{"formula": "Sc2ZrAl6", "sg": "P6/mmm", "case": "neutral Al-on-Sc antisite, 54-atom cell", "xc": "r2SCAN meta-GGA", "electronic DOS in a window of about ±0.4 eV centered on the Fermi energy [states/eV per atom]": 0.352}